compound; symmetry; case; functional; remark; result
AsB; F4̄3m; strained along the (111) plane normal, no lateral cell relaxation; r²SCAN; on a k-mesh that may miss the band edges; "calculated energy gap E_g at tensile strain ε = 15% 0.59 eV; calculated energy gap E_g at tensile strain ε = 16.5% 0.52 eV; calculated energy gap E_g at tensile strain ε = 18% 0.68 eV"
wurtzite GaN; -; substitutional lithium on the gallium site paired with an interstitial lithium atom (Li_Ga–Liᵢ), charge -1, atom: Li with 5 N at 1.90 to 2.38 Å, 1 Li at 1.92 Å and 4 Ga at 2.32 to 2.54 Å, part of the defect; r2SCAN ΔSCF; such values missed their lab check, which had only other elements; "Li 1s XPS chemical shift vs. Li on the Ga site (q = -2) 2.67 eV; initial-state Li 1s binding-energy shift with respect to the Li_Ga defect with charge -2 3.00 eV; final-state relaxation contribution to the Li 1s BE shift (reference: Li on the Ga sublattice at charge -2) -0.33 eV"
wurtzite Al₀.₆₇Sc₀.₃₃N(0001) capacitor with short-circuited Pt(111) electrodes; -; 8 cation monolayers, zigzag cation ordering, fcc Pt electrodes strained to the film's in-plane lattice, abrupt single-domain, electrode metal of the first plane at the top interface swapped for Al, P pointing from the top interface toward the bottom one; LDA on r2SCAN+rVV10 geometries; "the same calculation in HSE06 missed its lab check; an electrode reconstructed"; "electron barrier Φ_e at the interface with negative bound polarization charge 1.75 eV; electron injection barrier at the electrode to which the polarization points 1.80 eV; p-type Schottky barrier with polarisation pointing away from the interface 1.05 eV; hole barrier Φ_h at the interface with positive bound polarization charge 0.99 eV"
SiH₃N(CH₃)₂ on Si-terminated tetragonal WSi₂(112) with 18.5 preadsorbed W atoms per nm²; -; cell cross-section 1.24 nm^2; rev-vdW-DF2; "a pose with a barely broken bond is lower; an adsorbed state may be short-lived; it may split as it lands; the layer is metastable"; "net QTAIM charge on the adsorbate -0.73 e; work-function difference between the surface with and without the adsorbate -0.53 eV; maximum harmonic vibrational wavenumber of the adsorbate 3007 cm-1"